We ran r2SCAN meta-GGA on Hf2TiNi2Rh2As4 (No. 6) and found that its N(EF) including spin-orbit coupling is 0.59 per eV per atom.
We ran r2SCAN meta-GGA on Mn3Sn (No. 223) and found that its N(EF) including spin-orbit coupling is 0.61 per eV per atom.
We ran r2SCAN meta-GGA on Sc13Sn2 (P-1) and found that its N(EF) including spin-orbit coupling is 1.05 per eV per atom.
We ran r2SCAN meta-GGA on Sr3Pt7Sn2 (R-3m) and found that its N(EF) including spin-orbit coupling is 0.35 per eV per atom.
We ran r2SCAN meta-GGA on Hf2TiNi4As4 (Pm) and found that its N(EF) including spin-orbit coupling is 0.22 per eV per atom.
We ran r2SCAN meta-GGA on La2Co2Sn (No. 65) and found that its N(EF) including spin-orbit coupling is 0.61 per eV per atom.
We ran r2SCAN meta-GGA on ordered Ta2In0.5Al0.5C (No. 187) and found that its N(EF) including spin-orbit coupling is 0.43 per eV per atom.
We ran r2SCAN meta-GGA on Sc12Cu5Sn (No. 71) and found that its N(EF) including spin-orbit coupling is 0.63 per eV per atom.
When CuAuGa (No. 40) is calculated with r2SCAN meta-GGA, the N(EF) including spin-orbit coupling is 0.28 per eV per atom.
When ordered TaW2.5Mo2.5 (No. 12) is calculated with r2SCAN meta-GGA, the N(EF) including spin-orbit coupling is 0.42 per eV per atom.
We ran r2SCAN meta-GGA on MnPd5Au6 (No. 65) and found that its N(EF) including spin-orbit coupling is 0.38 per eV per atom.
We ran r2SCAN meta-GGA on FeIr5Al6 (No. 65) and found that its N(EF) including spin-orbit coupling is 0.11 per eV per atom and its SOC-corrected cohesive energy is 5.75 eV/atom.
When ordered Hf0.5Zr0.5P (No. 164) is calculated with r2SCAN meta-GGA, the N(EF) including spin-orbit coupling is 0.29 per eV per atom and the SOC-corrected cohesive energy is 6.09 eV/atom.
We ran r2SCAN meta-GGA on Ba5Pd2Sb (No. 140) and found that its N(EF) including spin-orbit coupling is 0.81 per eV per atom.
We ran r2SCAN meta-GGA on Mn2Ni3Pt3 (Pmmm) and found that its N(EF) including spin-orbit coupling is 0.54 per eV per atom and its SOC-corrected cohesive energy is 4.84 eV/atom.
We ran r2SCAN meta-GGA on Y5ScIr6 (No. 65) and found that its N(EF) including spin-orbit coupling is 0.29 per eV per atom and its SOC-corrected cohesive energy is 6.08 eV/atom.
We ran r2SCAN meta-GGA on Sc4IrPt2 (No. 166) and found that its N(EF) including spin-orbit coupling is 0.35 per eV per atom and its SOC-corrected cohesive energy is 5.83 eV/atom.
When ordered SrPt2Sn0.5Ge1.5 (No. 115) is calculated with r2SCAN meta-GGA, the N(EF) including spin-orbit coupling is 0.41 per eV per atom.
We ran r2SCAN meta-GGA on LiPdAu2O4 (No. 12) and found that its N(EF) including spin-orbit coupling is 0.36 per eV per atom.
When Au5Al3 (No. 8) is calculated with r2SCAN meta-GGA, the N(EF) including spin-orbit coupling is 0.22 per eV per atom.
We ran r2SCAN meta-GGA on Ba3Au2In9 (Immm) and found that its N(EF) including spin-orbit coupling is 0.40 per eV per atom.
When LaPdAuIn (No. 160) is calculated with r2SCAN meta-GGA, the N(EF) including spin-orbit coupling is 0.61 per eV per atom.
We ran r2SCAN meta-GGA on Pd8Sb2Se (C2/m) and found that its N(EF) including spin-orbit coupling is 0.38 per eV per atom.
We ran r²SCAN+rVV10 on PtPSe4 (No. 12) and found that its N(EF) including spin-orbit coupling is 0.44 per eV per atom.
We ran r²SCAN+rVV10 on Ba2YAg3Bi4 (No. 115) and found that its N(EF) including spin-orbit coupling is 0.46 per eV per atom.
We ran r2SCAN meta-GGA on Ti3PdPt2In2Al (Amm2) and found that its N(EF) including spin-orbit coupling is 0.22 per eV per atom.
We ran r2SCAN meta-GGA on Mg8IrIn2 (No. 71) and found that its N(EF) including spin-orbit coupling is 0.30 per eV per atom.
When Ba3AlSb2O9 (No. 164) is calculated with r2SCAN meta-GGA, the N(EF) including spin-orbit coupling is 0.06 per eV per atom.
We ran r2SCAN meta-GGA on Nb2AuB2 (No. 65) and found that its N(EF) including spin-orbit coupling is 0.36 per eV per atom.
When Ti8MnSn2 (No. 71) is calculated with r2SCAN meta-GGA, the N(EF) including spin-orbit coupling is 0.59 per eV per atom.
When Ba2RhSb (No. 38) is calculated with r²SCAN+rVV10, the N(EF) including spin-orbit coupling is 0.26 per eV per atom.
When Ni2AuGe4 (No. 166) is calculated with r2SCAN meta-GGA, the N(EF) including spin-orbit coupling is 0.32 per eV per atom.